When cubic Laves phase UAl2 is calculated with PET-OMat-S (machine-learned potential) (remark: without LO-TO splitting), the highest-frequency Γ mode without LO–TO splitting is 423 cm-1.
We ran MACE-MPA-0 (machine-learned potential) on Mg2ZrPbO6 (space group R3) (remark: without LO-TO splitting) and found that its highest-frequency Γ mode without LO–TO splitting is 661 cm-1.
When MgZn5Se4Te2 (space group P31m) is calculated with SevenNet-l3i5 (machine-learned potential) (remark: without LO-TO splitting), the highest-frequency Γ mode without LO–TO splitting is 250 cm-1.
When RbAgSiF6 (space group P312) is calculated with SevenNet-0+D3(BJ) (machine-learned potential) (remark: without LO-TO splitting), the highest-frequency Γ mode without LO–TO splitting is 662 cm-1.
We ran vdW-DF-C09 on KAu3S2 (space group R-3m) (remark: without LO-TO splitting) and found that its highest-frequency Γ mode without LO–TO splitting is 232 cm-1.
When ordered PbCd0.5Hg0.5Se2 (space group I-42m) is calculated with PET-OMAD-S (machine-learned potential) (remark: without LO-TO splitting), the highest-frequency Γ mode without LO–TO splitting is 158 cm-1.
When CuAgNi2Al2 (space group Amm2) is calculated with EAM (force field) (remark: doubtful: it relaxed to a cell whose proportions differ from the given one's by over 8%; without LO-TO splitting), the highest-frequency Γ mode without LO–TO splitting is 274 cm-1.
We ran MACE-MPA-0 (machine-learned potential) on Hf2MoPb (space group P4/mmm) (remark: without LO-TO splitting) and found that its highest-frequency Γ mode without LO–TO splitting is 135 cm-1.
We ran MACE-MPA-0 (machine-learned potential) on CoZrF6 (space group I4/m) (remark: without LO-TO splitting) and found that its highest-frequency Γ mode without LO–TO splitting is 608 cm-1.
When NbCr3Al2C2 (space group P3m1) is calculated with SevenNet-l3i5 (machine-learned potential) (remark: without LO-TO splitting), the highest-frequency Γ mode without LO–TO splitting is 626 cm-1.
We ran PET-OMAD-S (machine-learned potential) on LaCuCdAs2 (space group P3m1) (remark: without LO-TO splitting) and found that its highest-frequency Γ mode without LO–TO splitting is 193 cm-1.
We ran PET-OMAD-S (machine-learned potential) on HfTiNbSn (space group P4mm) (remark: without LO-TO splitting) and found that its highest-frequency Γ mode without LO–TO splitting is 241 cm-1.